DFT results

Co_6 adsorbed on pristine rutile TiO<sub>2</sub>(110), most favorable lying-down configuration | r2SCAN+rVV10 (remark: depends on the slab's thickness) | minimum intra-cluster Co-Co bond length: 2.32 Å | shortest bond length to surface O: 1.97 Å | net Bader charge of the cluster: 2.38 e | Hirshfeld-partitioned net spin moment on the supported cluster: 12.3 Bohr magnetons | cluster–substrate binding energy excluding the relaxation of the detached cluster (positive = bound): 8.39 eV
Co_2 adsorbed on C54-phase TiSi<sub>2</sub>(001), clean surface, putative ground state, reactive adsorption included | r2SCAN+rVV10 (remark: may include a change of the surface itself; it reacts with the surface, and a lower structure may well be missing; the thin slab distorts; the surface is metastable, as it has a lower form) | minimum intra-cluster Co-Co bond length: 2.36 Å | shortest bond length to surface Si: 2.14 Å | net Bader charge of the cluster: -1.86 e | Hirshfeld-partitioned net spin moment on the supported cluster: 1.5 Bohr magnetons | cluster–substrate binding energy excluding the relaxation of the detached cluster (positive = bound): 8.73 eV